Simulation summary

| Formula | Symmetry | System | Method | Result | lab value |
|---|---|---|---|---|---|
| monoclinic Ga8P3As5 | #3 | - | r²SCAN | a-axis length 7.893 Å; lattice parameter b 5.587 Å; lattice parameter c 8.815 Å | - |
| monoclinic AgPd4O8 | #12 | - | r²SCAN | a-axis length 10.65 Å; lattice parameter b 6.128 Å; lattice parameter c 5.813 Å | - |
| SnSSe | R3m | Te substituting for Se (site 2 of 2), 1 in 8 | r²SCAN | a-axis length 7.621 Å; lattice parameter c 18.60 Å; doped-site bond distance d_avg, averaged over the 3 nearest neighbours 2.883 Å; atomic volume change ΔΩ/Ω_0 1.839 % | - |
| PtNbSeSTe2 | - | freestanding sheet | r²SCAN | a-axis length 3.643 Å; lattice parameter b 6.205 Å; average nearest-neighbour interatomic distance 2.562 Å; vertical distance between the top and bottom atoms 3.586 Å; mean bond length at the Se site for 3-fold coordination 2.539 Å; mean bond length at the S site for 3-fold coordination 2.501 Å | - |
| monoclinic Sn5Pd2La4 | #12 | - | r²SCAN | a-axis length 14.75 Å; lattice parameter b 4.695 Å; lattice parameter c 11.30 Å; ρ_calc 7.467 g cm⁻³; average nearest-neighbour interatomic distance 2.939 Å; β (conventional cell) 129.3 ° | - |
| In2S2Se | R-3m | - | HSE06+D3 | a-axis length 3.847 Å; lattice parameter c 27.61 Å; ρ_calc 5.249 g cm⁻³; average nearest-neighbour interatomic distance 2.594 Å; avg. interlayer spacing 9.201 Å | - |
| orthorhombic Zn3Cd2O5 | #44 | Cu(Zn) (site 1 of 2), 1 in 9 | r²SCAN | a-axis length 3.374 Å; lattice parameter b 16.95 Å; lattice parameter c 4.667 Å; doped-site bond distance d_avg, averaged over the 4 nearest neighbours 1.978 Å; atomic volume change ΔΩ/Ω_0 -0.372 % | - |
| hexagonal InCu3 | #194 | - | r²SCAN | a-axis length 5.445 Å; lattice parameter c 4.319 Å | - |
| trigonal Sn4TaSe10 | #164 | - | r2SCAN+D3(BJ) | a-axis length 3.760 Å; lattice parameter c 31.18 Å | - |
| monoclinic In2Ag2GeO6 | #12 | - | r²SCAN | a-axis length 5.431 Å; lattice parameter b 9.467 Å; lattice parameter c 6.272 Å | - |
| triclinic TaBiO4 | - | Lu(Ta) (site 1 of 2), 1 in 4 | HSE06 | a-axis length 5.452 Å; lattice parameter b 7.942 Å; lattice parameter c 7.751 Å; doped-site bond distance d_avg, averaged over the 6 nearest neighbours 2.208 Å; atomic volume change ΔΩ/Ω_0 0.691 % | - |
| rhombohedral CuLi3Cl4 | #160 | Br(Cl) (site 4 of 4), 1 in 16 | r²SCAN | a-axis length 3.859 Å; lattice parameter c 37.70 Å; doped-site bond distance d_avg, averaged over the 4 nearest neighbours 2.461 Å; atomic volume change ΔΩ/Ω_0 1.160 % | - |
| orthorhombic Al5GaAs3Sb3 | #25 | P(Sb) (site 3 of 3), 1 in 6 | r²SCAN | a-axis length 4.148 Å; lattice parameter b 4.152 Å; lattice parameter c 17.54 Å; doped-site bond distance d_avg, averaged over the 4 nearest neighbours 2.405 Å; atomic volume change ΔΩ/Ω_0 -3.003 % | - |
| Zr6C3O2 | C2/m | - | r²SCAN | a-axis length 5.714 Å; lattice parameter b 9.885 Å; lattice parameter c 5.695 Å | - |
| CdO | P63/m | - | HSE06 | a-axis length 8.610 Å; lattice parameter c 3.725 Å; ρ_calc 5.350 g cm⁻³; average nearest-neighbour interatomic distance 2.136 Å; shortest nearest-neighbor distance 2.136 Å | CdO (Fm-3m): density 8.1 g/cm³ (298 K) |
| Pt3Al | I4/mcm | As substituting for Al, 1 in 8 | PBEsol | a-axis length 5.465 Å; lattice parameter c 7.851 Å; doped-site bond distance d_avg, averaged over the 12 nearest neighbours 2.769 Å; atomic volume change ΔΩ/Ω_0 0.682 % | - |
| monoclinic Al4NP3 | #8 | - | r²SCAN | a-axis length 12.20 Å; lattice parameter b 3.673 Å; lattice parameter c 6.367 Å | - |
| tetragonal perovskite TiBaO3 | - | Ca(Ba), 1 in 8 | r²SCAN | a-axis length 3.964 Å; lattice parameter c 4.073 Å; doped-site bond distance d_avg, averaged over the 12 nearest neighbours 2.806 Å; atomic volume change ΔΩ/Ω_0 -1.157 % | - |
| orthorhombic HgMgSeTe | #25 | - | r²SCAN | a-axis length 4.482 Å; lattice parameter b 4.485 Å; lattice parameter c 6.189 Å | - |
| rhombohedral Mg8C8GeN15 | #160 | close pair | r²SCAN | a-axis length 13.47 Å; lattice parameter c 14.16 Å; shortest Ge···Ge pair distance d_min 3.737 Å | - |
| EuIrAl4Si2 | P4/mmm | Zr substituting for Eu, 1 in 4 | PBEsol | a-axis length 4.148 Å; lattice parameter c 8.195 Å; atomic volume change ΔΩ/Ω_0 -0.794 % | - |
| triclinic Ga3InTeSe3 | #1 | Al(Ga) (next to 1 Ga, 2 Se and 1 Te), 1 in 12 | r2SCAN+D3(BJ) | a-axis length 3.887 Å; lattice parameter b 6.740 Å; lattice parameter c 8.689 Å; doped-site bond distance d_avg, averaged over the 4 nearest neighbours 2.499 Å; atomic volume change ΔΩ/Ω_0 0.041 % | - |
| orthorhombic Mg2SiO4 | #36 | B(Si), 1 in 6 | r²SCAN | a-axis length 2.790 Å; lattice parameter b 9.503 Å; lattice parameter c 9.342 Å; doped-site bond distance d_avg, averaged over the 6 nearest neighbours 2.044 Å; atomic volume change ΔΩ/Ω_0 2.046 % | - |
| LiNbO3-type TiMgO3 | #161 | Na(Ti), 1 in 8 | r²SCAN | a-axis length 5.101 Å; lattice parameter c 13.99 Å; doped-site bond distance d_avg, averaged over the 3 nearest neighbours 2.232 Å; atomic volume change ΔΩ/Ω_0 3.129 % | - |
| trigonal Sn3Ca9O2 | #164 | - | r²SCAN | a-axis length 6.902 Å; lattice parameter c 8.456 Å | - |
| orthorhombic PdRb2F3Br | #38 | - | r²SCAN | a-axis length 3.860 Å; lattice parameter b 10.30 Å; lattice parameter c 7.948 Å | - |
| monoclinic Nb3CN2 | #4 | - | r²SCAN | a-axis length 3.014 Å; lattice parameter b 5.504 Å; lattice parameter c 7.968 Å; ρ_calc 8.156 g cm⁻³; average nearest-neighbour interatomic distance 2.198 Å; β (conventional cell) 100.9 ° | - |
| cubic AlAg2Y | #225 | - | r²SCAN | a-axis length 6.803 Å | - |
| tetragonal GaAu2MgBa | #119 | - | r²SCAN | a-axis length 4.469 Å; lattice parameter c 12.02 Å | - |
| BaAgBi | P4/nmm | Mg substituting for Ag, 1 in 8 | r²SCAN | a-axis length 5.096 Å; lattice parameter c 7.734 Å; doped-site bond distance d_avg, averaged over the 4 nearest neighbours 3.041 Å; atomic volume change ΔΩ/Ω_0 0.765 % | - |
| monoclinic Bi2In2Cu | #15 | Ag(In), 1 in 12 | PBEsol | a-axis length 6.447 Å; lattice parameter b 12.04 Å; lattice parameter c 6.307 Å; doped-site bond distance d_avg, averaged over the 9 nearest neighbours 3.040 Å; atomic volume change ΔΩ/Ω_0 -1.041 % | - |
| monoclinic ZnCsAs | #12 | P(As), 1 in 12 | r²SCAN | a-axis length 14.51 Å; lattice parameter b 4.188 Å; lattice parameter c 6.755 Å; doped-site bond distance d_avg, averaged over the 3 nearest neighbours 2.389 Å; atomic volume change ΔΩ/Ω_0 -0.514 % | - |